- α-Al2O3, N–C defect pair (N_O–C_Al), charge -1, spin 1/2, about C1 symmetry, nucleus: O with 1 C at 1.44 Å and 3 Al at 1.95 to 2.12 Å, 1.44 Å from the atom with the most spin: PBEsol on HSE06 geometries (remark: this charge is never the stable one) isotropic ¹⁷O hyperfine coupling a -12.5 MHz, axial ¹⁷O hyperfine coupling b (A∥ = a + 2b) -9.95 MHz, quadrupole coupling eQVzz/h of ¹⁷O -8.11 MHz, net spin on the atom (in its Voronoi cell) 0.056 electrons
- low quartz (SiO2), substitutional Tc on the Si site (Tc_Si), charge +2, spin 1/2, about C2 symmetry, nucleus: O with 1 Si at 1.73 Å and 1 Tc at 1.75 Å, 1.75 Å from the atom with the most spin, mean of 2 alike: r²SCAN on HSE06 geometries (remark: in a test radical the isotropic part was over 25% off the all-electron value) isotropic ¹⁷O hyperfine coupling a -9.49 MHz, axial ¹⁷O hyperfine coupling b (A∥ = a + 2b) -14.2 MHz
- rutile GeO2 (P42/mnm), N on O's site next to a vacancy of O, charge +2, spin 1/2, about C2v symmetry, nucleus: O with 3 Ge at 1.87 to 1.90 Å, 5.15 Å from the atom with the most spin, mean of 4 alike: DD-PBE0 on HSE06 geometries isotropic ¹⁷O hyperfine coupling a -0.54 MHz, axial ¹⁷O hyperfine coupling b (A∥ = a + 2b) -0.38 MHz, quadrupole coupling eQVzz/h of ¹⁷O 8.02 MHz, net spin on the atom (in its Voronoi cell) 0.002 electrons
- monoclinic ZrO2, substitutional C on the O site (C_O), charge -1, spin 1/2, on the O site with 4 Zr at a mean 2.21 Å, about C1 symmetry, nucleus: O with 4 Zr at 2.14 to 2.32 Å, 2.69 Å from the atom with the most spin: HSE06 (remark: this charge is never the stable one) isotropic ¹⁷O hyperfine coupling a -16.9 MHz, axial ¹⁷O hyperfine coupling b (A∥ = a + 2b) -5.26 MHz, quadrupole coupling eQVzz/h of ¹⁷O -0.82 MHz, field-gradient asymmetry η 0.40, net spin on the atom (in its Voronoi cell) 0.035 electrons, net s spin on the atom (in its PAW sphere) 0.002 electrons